First-principles data

tetragonal trizinc diphosphide, -2% uniaxial strain parallel to [110] | PBE (remark: doubtful: the gap is so narrow that the bands may be inverted) | mean electron mass: 0.15 m_e